crystal	space group	theory	result
YAg2InS4	Imma	HSE06	computed least direct gap 1.13 eV; computed band gap with spin-orbit coupling 1.05 eV
Rb2Y2SnS6	C2/m	HSE06	computed least direct gap 2.72 eV; computed band gap with spin-orbit coupling 2.37 eV; computed least direct gap with spin-orbit coupling 2.70 eV
monoclinic C14H9ClN2	No. 4	HSE06	computed least direct gap 3.36 eV; computed band gap with spin-orbit coupling 3.27 eV
triclinic Cs1 Mn2 O18 P6	No. 2	HSE06	computed least direct gap 1.73 eV
RbAg(HF2)2	I222	HSE06	computed least direct gap 4.97 eV; computed band gap with spin-orbit coupling 4.66 eV
monoclinic Cu2 Mo1 O5	No. 12	HSE06	computed least direct gap 3.17 eV
monoclinic Bi1 Na1 Pb1 S3	No. 11	HSE06	computed least direct gap 1.80 eV; computed band gap with spin-orbit coupling 1.12 eV; computed least direct gap with spin-orbit coupling 1.24 eV
monoclinic C4H14Cl4CuN2	No. 14	HSE06	computed least direct gap 3.33 eV